hydroxylated α-cristobalite SiO2(101) (single silanols, 4.9 OH/nm²), reaction O-H* + AsCl3 → O-AsCl2* + HCl (first ligand exchange), lateral cell size 1.63 nm² by r²SCAN+rVV10 (remark: so low a frequency is only rough) → lower bound on the transition state's imaginary frequency 39 cm-1